Within SevenNet-0 (machine-learned potential), tetragonal Pb₂FeMoLa₂ (P-4m2) is found to have a softest optical mode frequency at q = 0 (negative if unstable) of -64.60 1/cm.
hexagonal SnGe (P6₃mc) was studied in DFT-PBE, where its softest optical mode frequency at q = 0 (negative if unstable) equals 38.21 1/cm.